Calculated properties

With B2GP-PLYP-D3(BJ)//ωB97X-D3(BJ), we obtain for the gas-phase electron-impact dissociative ionization AsH(NH2) + e⁻ → NH2⁺ + AsH + 2e⁻ (remark: not checked against measurements) a thermochemical threshold energy at 0 K of 13.79 eV.
Calculations on the Mg–P complex (MgSi–PSi) in quartz (SiO2) (space group P3_221) (charge 0, spin 1/2, about C1 symmetry, nucleus: Mg with 4 O at 1.83 to 1.99 Å, part of the defect, 1.99 Å from the atom with the most spin) with r2SCAN on HSE06 geometries (remark: HSE06, which gave the structure, may spread the hole too far; the isotropic part lacks core polarization) yield an isotropic ²⁵Mg hyperfine coupling a of 3.63 MHz and an axial ²⁵Mg hyperfine coupling b (A∥ = a + 2b) of -0.11 MHz.
Calculations on the Al–O complex (Al_Si–O_i) in beta-Si3N4 (charge 0, spin 1/2, about C1 symmetry, nucleus: Al with 4 N at 1.80 to 1.99 Å and 1 O at 1.99 Å, part of the defect, 1.99 Å from the atom with the most spin) with r2SCAN on HSE06 geometries yield a quadrupole coupling eQVzz/h of ²⁷Al of 17.0 MHz and a net spin on the atom (in its Voronoi cell) of -0.003 electrons.
Calculations on benzaldehyde adsorbed on bare Ru(0001) (adsorbed as the whole molecule, 0.99 per square nanometre) with r2SCAN+rVV10 yield a net Bader charge on the adsorbate of -0.91 e and a work function change on adsorption of -0.93 eV.
With ωB97M-V//ωB97X-D3(BJ), we obtain for the gas-phase dissociative ionization e⁻ + IMe → C5H7N2 (SMILES [CH2]n1[c-][n+](C)cc1) + H⁺ + 2 e⁻ (parent molecule: 1,3-dimethylimidazol-2-ylidene) a thermochemical threshold energy at 0 K of 17.49 eV.
Calculations on interstitial H at the interface between SiO2 and Si0.75Ge0.25(001) strained to the Si lattice (1.9 Å into the amorphous SiO2 from interface 2, bonded to 1 O at charge +1, bonded to 1 Si at charge -1, Fermi level at the VBM of Si0.75Ge0.25, against H2 molecules) with HSE06 (remark: one site in one model; a lower state of another sort isn't counted; the H stays a proton, with its electrons on the stack's own atoms; not checked against measurements) yield a formation energy (charge 0) of 1.50 eV.
Calculations on the gas-phase dissociative electron attachment e⁻ + Cu(OH)(Me-amd) → Cu(OH)⁻ + Me-amd (Me-amd: N,N'-dimethylacetamidinato) with PBE0-D3(BJ)//ωB97X-D3(BJ) (remark: not checked against measurements) yield a thermochemical threshold energy at 0 K of 1.76 eV.
Calculations on wurtzite-structure AlN containing 8.33 at.% indium and 8.33 at.% lanthanum relative to total cations (no applied stress, one SQS realization with cell contents Al40In4La4N48) with r2SCAN+rVV10 yield an effective coordination number of N of 3.6 and a mean bond length of N of 1.921 Å.
With HSE06, we obtain for F on O's site in amorphous InGaZnO4 (mean over 3 sites with 2 In + 1 Ga + 1 Zn around the replaced O) (remark: a learned potential made the glass; not checked against measurements) a reaction energy of filling the O vacancy (negative if favourable) (from ½F2, charge 0 when empty and +1 when filled, Fermi level at the conduction band minimum) of -4.55 eV and a reaction energy of filling the O vacancy (negative if favourable) (from ½F2, charge +2 when empty and +1 when filled, Fermi level at the conduction band minimum) of -4.73 eV.
With r2SCAN, we obtain for an O atom (bonded to 4 In; 3.69 Å from the defect) at interstitial H (charge -1; as H on metal; nearest metals In at 1.8 Å, In at 2.0 Å, In at 2.2 Å, In at 3.0 Å and In at 3.4 Å) in In2O3 with an amorphous structure (remark: not checked against measurements; a learned potential made the glass; usually not the lowest form at this charge; includes a lasting rearrangement of the glass; without the cell's charged background, about 0.2 eV higher per unit of positive charge; with the core hole its sign may differ) an initial-state O 1s binding-energy shift (relative to its element's mean in the defect-free film) of 0.11 eV and an initial-state O 1s binding-energy shift (relative to the same atom without the defect) of -0.02 eV.
With dielectric-dependent range-separated hybrid r2SCAN, we obtain for isolated Se adatom on an unsupported 1T-ZrSe2 monolayer (remark: such values missed their lab check) a transition level above valence band (+2/0) of 0.12 eV, a transition level below conduction band (+2/0) of 1.70 eV, a transition level relative to the vacuum level (+2/0) of -6.37 eV, a transition level above valence band (0/-2) of 1.51 eV, a transition level below conduction band (0/-2) of 0.32 eV and a transition level relative to the vacuum level (0/-2) of -4.99 eV.
Calculations on a surface Ir atom (bonded to H and 9 Ir; level with the adsorbate-free surface's top heavy atom; one of 4 alike) beside reacted SiH3(NiPr2) (split into C6H14NSi (on Ir) and 3 × H (on Ir)) on clean Ir(111) (surface coverage 0.98 nm⁻²) with r2SCAN+rVV10 (remark: other products may be lower) yield a bond length Ir-H of 1.93 Å, a shortest bond length Ir-Ir of 2.64 Å and a longest bond length Ir-Ir of 2.78 Å.
With a collision-limit estimate on r2SCAN-D4//PBE0-D3(BJ) with Lindemann falloff, we obtain for the gas-phase reaction CH3N(CH3)CH2C(CH3)O → CH3N(CH2)CH3 + CH3CO (remark: not checked against measurements) a log10 of an upper bound on the rate constant in s⁻¹ (300 °C, in 100 Pa of N2) of -5.5.
With TASK on r2SCAN geometries, we obtain for InGaZnO4 (R3m) with Ta on 6.25% of the In sites (7.7×10²⁰ cm⁻³) (crystal with Ga and Zn in separate layers, periodic array of neutral dopants, at the undoped r2SCAN lattice, no spin-orbit coupling) (remark: not checked against measurements) a spectral weight kept by the unfolded band (at the Fermi surface) of 68 %, a share of the band on Ta (at the Fermi surface) of 17 % and a share of the band on the replaced atom before doping (at the Fermi surface) of 1.5 %.
With PBEsol, we obtain for a (001) superlattice of rutile TiO2 and GeO2 (3 and 1 cation planes in turn, stress-free, space group Amm2, the ideal rutile cell's axes a ≤ b, single domain at 0 K and fixed strain) (remark: the same calculation in r2SCAN+rVV10 missed its lab check; the cell is polar, so this may be a frozen ferroelectric's response; undoped rutile TiO2 comes out much too soft) a permittivity between fields of ±1 MV/cm (normal to the layers) of 122, a polarization induced by 1 MV/cm (normal to the layers) of 10.69 μC/cm² and an energy density stored at 1 MV/cm (normal to the layers) of 5.05 J/cm³.
With optB88-vdW//rev-vdW-DF2, we obtain for the surface reaction SiBr4(ads) → SiBr3(ads) + Br(ads) on C49-TiSi2(021) with Si termination (lattice parameters a < c < b) (remark: not checked against measurements) a reaction energy (each species adsorbed separately) of -1.34 eV.
Calculations on one impact of a neutral 15 eV He atom on bare W(100) (incident along the normal, on a line that passes 1.21 Å from W at the top and 1.58 Å from W at the top, slab at 0 K) with r2SCAN molecular dynamics (remark: one trajectory, not a mean) yield a greatest depth of the He (below the host's highest atom, negative above it) of 0.87 Å, a closest approach of the projectile to any W atom of 1.24 Å and a greatest recoil energy of any of the slab's W atoms of 1.18 eV.
Calculations on single Ag adatom on a free-standing pristine hexagonal SiO2 bilayer (in its adsorbed configuration) with r2SCAN+rVV10 yield a Bader charge of Ag of 0.06 e, a Hirshfeld moment of Ag of 0.83 μB, a net spin moment of 1 μB, a shortest Ag-O distance of 3.27 Å and a shortest Ag-Si distance of 3.93 Å.
With ωB97M-V/SMD//B3LYP-D4 with 12 explicit outer waters, we obtain for [Ru(CH4N2S)(H2O)5]3+ in water (octahedral, doublet, ligand bound by 1 S; ligand, in any protonation state: thiourea) a total intrinsic atomic orbital charge on the outer waters of 0.85 e.
With transition-state theory on rev-vdW-DF2//r2SCAN+rVV10, we obtain for the reaction Ru(dmbd)(CO)3 → Ru(dmbd)(CO)2* + CO* (Ru(dmbd)(CO)3 = tricarbonyl(2,3-dimethylbutadiene)ruthenium) on Mo(110) + (2×1)-O(3-fold hollow) at θ = 1/2 (lateral cell area 1.12 nm², under 10 Pa of gas) (remark: this method missed its lab check on sticking probabilities; includes a rearrangement of the surface) a Arrhenius activation energy of the reaction from the adsorbed state (250 °C) of 0.24 eV, a log10 of the rate constant of the reaction from the adsorbed state in s⁻¹ (250 °C) of 10.9 and a log10 of the forward rate per site in s⁻¹, ignoring the reverse reaction (250 °C) of 4.1.
With transition-state theory on rev-vdW-DF2//r2SCAN+rVV10, we obtain for tetrakis(dimethylamido)hafnium adsorbed on a full inhibitor layer of hexafluoroacetylacetone (enol) (bound by Hhfac → C5HO2F6* + ½ H2; 2.7 per nm²) on clean Cu(111) (lateral cell area 1.48 nm², under 10 Pa of gas) (remark: not checked against measurements; with estimated vibrations) a log10 of the equilibrium fractional coverage by the intact molecule, ignoring reactions (250 °C) of -11.3.
Calculations on solid Ga2(C2H7N2)2H4 (C2H7N2 has SMILES CN(C)[NH-]) (molecular crystal, space group Cc, 2 formula units per primitive cell) with rev-vdW-DF2 yield a density of 1.659 g/cm³, a lattice constant along the unique axis of 19.496 Å and a lowest optical phonon wavenumber at Γ of 37 cm-1.
With RPBE//r2SCAN+rVV10, we obtain for the reaction OH* + aniline → NHPh* + H2O (surface group's replacement) on hydroxylated MgO(111) whose bridging OH density is 13.1 nm⁻² (surface cell area 0.91 nm²) (remark: not checked against measurements; a lower path may exist; the product isn't quite the equation's) an activation barrier (from the adsorbed state) of 2.29 eV, a transition-state energy (relative to the separated reactants) of 2.56 eV and a reverse barrier (from the adsorbed products) of 0.27 eV.
Calculations on Cr at the Sc position (CrSc) in ScAl7N8 (space group Cm) (ordered alloy, chemical potentials referenced to the elemental phases) with r2SCAN with HSE06 band edges (remark: not checked against measurements) yield a formation energy with Fermi level in mid gap of 2.54 eV and a most stable charge with Fermi level in mid gap of 1 e.